First-principles data

| Formula | Space group | System | Method | Average volume per atom [Å^3/atom] |
|---|---|---|---|---|
| Al2InN3 | Cmc21 | (001)-plane biaxial strain: +3% | GGA-PBE | 12.7 |